DFT results

bare Co(0001), surface Co atom (bonded to 9 Co, and to Zr of the adsorbate; 0.2 Å below the adsorbate-free surface's top heavy atom) beside intact adsorbed ZrCl4, coverage 1.19 per nm²; RPBE ΔSCF on r2SCAN+rVV10 geometries (remark: its lab check passed, but had no case like this; about the mean of a spin-split line); binding energy offset of the cobalt 2p3/2 photoemission peak from the substrate's own peak: 0.10 eV